Computed values

amorphous oxide of Ga and Zn in the atomic ratio 5:1, O atom (bonded to 2 Ga and 1 Zn; 2.57 Å from the defect) at an O vacancy holding two H (charge +2; as one H on metal and a hydroxyl; the missing O was bonded to 3 Ga; nearest metals Ga at 1.8 Å, Ga at 1.9 Å, Ga at 2.2 Å, Ga at 3.4 Å and Ga at 3.7 Å) by HSE06 on r2SCAN geometries (remark: such values missed their lab check; a learned potential made the glass) → ¹⁷O quadrupolar coupling constant C_Q 4.83 MHz
Ru(cyclo[CH2CHCHCHCHCH])(cymene) adsorbed on Ru(10-15), cymene: p-cymene by rev-vdW-DF2 → net Bader charge of the adsorbate -0.69 e, adsorption-induced work function change at a coverage of one adsorbate per 1.69 nm² -1.06 eV, highest-frequency harmonic mode of the adsorbate 3061 1/cm
isolated slab with 6 metal-atom layers built from bulk ferroelectric Pca21 Hf0.5Zr0.5O2 in the (010) orientation, 2 H2O adsorbed for every 27 Å² of each face, alternately stacked Hf and Zr planes, polar direction parallel to c by r2SCAN+rVV10 (remark: not checked against measurements) → total energy referenced to the bulk monoclinic (P21/c) crystal and isolated H2O molecules at T = 0 K 12.5 meV per cation, energy of the parent bulk crystal relative to the bulk monoclinic (P21/c) phase 38.7 meV per cation
AlN(10-10), with one OH on each top Al and one H on each top N, after adsorbing 2.2 HF per nm², simulation cell with a 0.93 nm² cross-section parallel to the surface by r2SCAN+rVV10 (remark: a rebuilt layer, which a real surface needn't reach; the starting surface has a lower form) → number of cleaved back bonds in the supercell 5
2-atom ruthenium cluster supported on monolayer HfS2 in the 1T phase, lowest-energy flat-lying configuration by r2SCAN+rVV10 → shortest Ru-Ru distance in the cluster 2.55 angstrom, nearest-neighbor distance to a surface S atom 2.28 angstrom, Bader charge transfer from the cluster to the support (positive when the cluster loses electrons) 0.24 e, Hirshfeld net spin population N↑ − N↓ of the cluster 1.5 μ_B, E_adh (vs. isolated cluster at its as-adsorbed geometry, positive if bound) 5.91 eV
dissociation of an isolated AsOF3 molecule into AsF3 and O⁻ upon capture of a free electron by r2SCAN-D4//ωB97X-D3(BJ) (remark: not checked against measurements) → thermodynamic threshold energy at 0 K 1.37 eV
reaction of adsorbed TaF5 with adsorbed Al to form adsorbed TaF4 and adsorbed AlF on the Al-terminated (110) facet of Al3Ta by optB88-vdW//rev-vdW-DF2 (remark: the same calculation in rev-vdW-DF2 missed its lab check) → energy barrier measured from the isolated adsorbed reactants 0.65 eV
AlIr (space group Pm-3m), Cl bound to the Ir vacancy by PBEsol on rescaled r2SCAN geometries (remark: not checked against measurements; the real crystal is probably full of vacancies, unlike this ideal one; the small cell strains the interstitial, raising its energy) → log₁₀(N_vac/N_host) for a trapped Cl fraction of 0.5 at T = 100 °C -62.8, log₁₀(N_vac/N_host) for a trapped Cl fraction of 0.5 at T = 400 °C -35.3, log₁₀(N_vac/N_host) for a trapped Cl fraction of 0.5 at T = 800 °C -22.5
bare Mo(110), MoO2Cl2 adsorbed on a full inhibitor layer of acetic acid (bound by AcOH → C2H3O* + O* + ½ H2; 3.9 per nm²), 1.54 nm² cell by r2SCAN+rVV10 (remark: not checked against measurements) → E_ads of the molecule (negative = bound) -2.13 eV
a-SiO2 with an OH site density of 4.1 sites/nm², reaction O-H* + Ru(EtCp)2 → O-Ru(EtCp)* + EtCpH (Ru(EtCp)2 = bis(ethylcyclopentadienyl)ruthenium) at a full inhibitor layer of hexamethyldisilazane (bound by SiMe3(NHSiMe3) + H* → SiC3H9* + SiC3H11N; 2.8 per nm²), less one molecule per cell,, 1.45 nm² slab cell, gas phase at 10 Pa by transition-state theory on r2SCAN+rVV10 (remark: not checked against measurements; one patch of a glass that a learned potential made; the slab has a lower form; with estimated vibrations) → log10 of the net rate per site in s⁻¹ at 150 °C, ignoring competing reactions -22.8, log10 of the net rate per site in s⁻¹ at 250 °C, ignoring competing reactions -18.9, log10 of the net rate per site in s⁻¹ at 350 °C, ignoring competing reactions -16.3
the gas-phase ion-pair formation e⁻ + SeF4 → SeF3⁺ + F⁻ + e⁻ by B2GP-PLYP-D3(BJ)//ωB97X-D3(BJ) (remark: not checked against measurements) → thermodynamic threshold energy at 0 K 9.24 eV
isolated neutral Ge–In atom pair, lowest state found, E(AB) − E(A) − E(B) by scalar-relativistic CCSD(T) (remark: not checked against measurements) → interatomic potential at 0.8 Å 461.5 eV, interatomic potential at 0.9 Å 286.6 eV, interatomic potential at 1 Å 176.3 eV, interatomic potential at 1.1 Å 109.3 eV, interatomic potential at 1.2 Å 68.79 eV, interatomic potential at 1.3 Å 43.90 eV
one F atom replacing one O atom in amorphous In-Ga oxide (In:Ga atomic ratio 3:1), charge +1, as a fluoride ion, with F bonded to Ga at 1.95 Å, Ga at 2.06 Å, In at 2.35 Å by r2SCAN (remark: a learned potential made the glass) → highest harmonic wavenumber of the defect with the host atoms frozen 408 1/cm, Bader effective charge of that F -0.80 e
rock-salt phase of MgO, I4/mmm phase in a (001) film epitaxially constrained to the NbN lattice, pseudocubic setting with a ≤ b by r2SCAN+rVV10 (remark: this method missed its lab check; r2SCAN+rVV10 missed a lab check of how strain shifts anatase's soft mode) → soft-mode wavenumber along a 246 1/cm, soft TO mode frequency for E ∥ b 246 1/cm, soft-mode wavenumber along c 518 1/cm, fraction of the a-axis ionic permittivity due to the soft mode 1, soft-mode fraction of the ionic dielectric constant along b 1, soft-mode fraction of the ionic dielectric constant along c 1
the reaction Mo(NH)(CO)2* → Mo(CO)2* + NH* on Mo/N-terminated β-Mo2N(001) by harmonic transition-state theory on rev-vdW-DF2 (remark: this method missed its lab check on barriers) → log10(k1/s⁻¹), forward step, T = 200 °C 5.7, log10(k1/s⁻¹), forward step, T = 300 °C 7.1, log10(k1/s⁻¹), forward step, T = 400 °C 8.0
amorphous Al2O3 with 7.2 OH per nm², reaction O-H* + SiMe3(NMe2) → O-SiMe3* + HNMe2 (SiMe3(NMe2) = (dimethylamino)trimethylsilane), 1.11 nm² cell by ωB97M-V//r2SCAN+rVV10 (remark: not checked against measurements; one patch of a glass that a learned potential made; the slab has a lower form) → ΔEr for non-interacting reactants going to non-interacting products -1.07 eV
beta-silicon nitride, As replacing Si, q = 0, S = 1/2, approximate Cs symmetry by PBEsol on HSE06 geometries (remark: this charge is never the stable one) → total arsenic spin population 0.28 electrons, total nitrogen spin population 0.61 electrons, total silicon spin population 0.11 electrons
Al solute at the CSL-matched Mo(110)‖Ru(0001) interface, lowest-energy site, 1 solute per 1.05 nm², 15:16 coincidence of surface cells, 24.7° rotation, Ru strained 3% and 0.9% by r2SCAN (remark: an idealized interface, with no sites tried inside the Ru) → shortest Al-Ru distance from the solute 2.52 angstrom, shortest Al-Mo distance from the solute 2.70 angstrom, Bader charge of solute Al 1.33 e, Voronoi volume of the Al solute 15.7 Å^3
the reaction SiCl2SiCl3* → SiCl3* + SiCl2* on Si-terminated tetragonal MoSi2(112) precovered with 7.3 N per nm², 1.24 nm² cell by r2SCAN+rVV10//rev-vdW-DF2 (remark: not checked against measurements; the surface itself rearranges; the layer rearranges into a lower form than its reference; the layer has a lower arrangement that the search missed; may include a further rebuilding of the surface) → ΔE_rxn (species adsorbed separately) 0.04 eV
zinc-blende ZnSe (space group F-43m), As on Zn's site by HSE06 → PL FWHM (300 K, hole capture, initial charge 0) 0.49 eV
second transition state of Ge-Si bond rupture in the wet etching of SiGe by aqueous OH⁻ (cluster model Ge(SiH3)3-SiH3), 3 further explicit waters, etchant at 1 mol/L, direct path with no adduct; at this point: H transfer by B3LYP-D4/C-PCM → interatomic distance r(Ge-Si) for the bond to the departing group 4.045 angstrom, imag. freq. (abs. value) 1238 1/cm
wurtzite CdSe (space group P63mc), interstitial Zn by DD-RSH-CAM (remark: a lower state may be missing; the guest may have taken a host atom's site; spin-orbit coupling matters here, and is left out; this method missed its lab check) → trap level Et − Ev (2+/0) 2.00 eV, trap depth Ec − Et (2+/0) 0.11 eV
bare zinc-blende ZnS(110), recoil ejection of S from the surface, single recoil event of 7.819 eV, S knocked outward at 0° to the surface normal, starting 0.01 Å below the highest atom, 3 S-Zn bonds to the substrate, 1.22 nm² supercell at 0 K by r2SCAN molecular dynamics → F_restoring on S at t = 7.97 fs 2.63 eV/Å, F_restoring on S at t = 16.72 fs 3.70 eV/Å, F_restoring on S at t = 25.25 fs 3.67 eV/Å, F_restoring on S at t = 38.03 fs 2.32 eV/Å, F_restoring on S at t = 54.18 fs 1.26 eV/Å, F_restoring on S at t = 77.17 fs 0.83 eV/Å
bare (001) face of TiSi2 in the C54 structure (Strukturbericht notation), reaction Ru(chd)(CO)3 → C9H7O3Ru* + H* (by C-H scission; Ru(chd)(CO)3 = tricarbonyl(1,3-cyclohexadiene)ruthenium), 1.57 nm² slab cell, gas phase at 10 Pa by transition-state theory on r2SCAN+rVV10 (remark: this method missed its lab check on sticking probabilities; includes a rearrangement of the surface; the adsorbed molecule has a nearly broken bond; the slab has a lower form; with estimated vibrations) → Arrhenius activation energy for reaction from the adsorbed state (250 °C) 0.80 eV, log10 A (s⁻¹), reaction from the adsorbed state, 250 °C 12.9, log10 of the rate constant from the adsorbed state in s⁻¹ at 250 °C 5.2
isolated neutral Te–Hg atom pair, Φ = V/VC, with VC the bare-nucleus Coulomb repulsion, lowest electronic state found by scalar-relativistic r2SCAN (remark: not checked against measurements) → screening function φ(0.9 Å) 0.00837, screening function φ(1 Å) 0.00591, screening function φ(1.1 Å) 0.00415, screening function φ(1.2 Å) 0.00290, screening function φ(1.3 Å) 0.00202, screening function φ(1.4 Å) 0.00141
gaseous MnH(CO)3⁻, doublet, anion of: tricarbonylhydridomanganese by ωB97X-D3(BJ) → net Hirshfeld charge on the Mn atom -0.10 e, net Hirshfeld charge on the H atom -0.18 e, least positive Hirshfeld partial charge among the CO ligands -0.30 e, highest net charge on an individual carbonyl ligand from Hirshfeld population analysis -0.21 e, Hirshfeld spin density on Mn 1.81, Hirshfeld spin density on H -0.01
dissociative ionization of gaseous CF3CHO by electron impact to give CF3 + HCO⁺ + 2 e⁻, parent molecule: trifluoroacetaldehyde by CCSD(T)//ωB97X-D3(BJ) → thermodynamic threshold energy at 0 K 11.66 eV
O-vacancy defect near the Hf0.5Zr0.5O2(100) (orthorhombic)/SiO2 (amorphous) interface, 0.3 Å into the orthorhombic Hf0.5Zr0.5O2 from interface 1, at a site bonded to 1 Hf + 1 Si + 1 Zr by HSE06 (remark: one site in one model; this method missed its lab check; includes rebonding) → ΔQ (+2/0) 13.4 amu^½ Å
In-Ga-Zn oxide (amorphous, 10:1:1 metal atomic ratio), O atom (bonded to 3 In and 1 Zn; 2.61 Å from the defect) at interstitial H (charge -1; as H on metal; nearest metals In at 1.7 Å, In at 2.2 Å, Zn at 2.3 Å, Zn at 3.4 Å and In at 3.5 Å) by r2SCAN (remark: such values missed their lab check; a learned potential made the glass; usually not the lowest form at this charge; includes a lasting rearrangement of the glass) → ¹⁷O quadrupolar coupling constant C_Q -1.45 MHz, asymmetry ηQ of the quadrupole coupling tensor 0.41
isolated neutral Ga–Zr atom pair, lowest state found, head-on (180° c.m. scattering), c.m. energies by scalar-relativistic CCSD(T) (remark: not checked against measurements; less sure, as one determinant describes the pair poorly) → internuclear separation at closest approach for E = 3 eV 1.860 angstrom, internuclear separation at closest approach for E = 10 eV 1.627 angstrom
gas-phase reaction AlH(CH3)2 + CH3OH → AlH(CH3O)(CH3) + CH4 by transition-state theory with Eckart tunneling on CCSD(T)//ωB97X-D3(BJ) (remark: the same calculation in ωB97M-V missed its lab check on rates; overstated, as the saddle lies below the reactants) → log₁₀[k∞(100 °C)/(cm³ molec⁻¹ s⁻¹)] -12.4, log₁₀[k∞(200 °C)/(cm³ molec⁻¹ s⁻¹)] -12.7, log₁₀[k∞(300 °C)/(cm³ molec⁻¹ s⁻¹)] -12.9, log₁₀[k∞(400 °C)/(cm³ molec⁻¹ s⁻¹)] -13.1
In-Ga-Zn oxide (amorphous, 4:2:3 metal atomic ratio), Zn atom (bonded to 4 O at 1.91 to 2.04 Å), no defects, quench #5 by r2SCAN with semicore states (remark: such values missed their lab check; a learned potential made the glass) → ⁶⁷Zn quadrupole coupling C_Q (eQV_zz/h) -18.6 MHz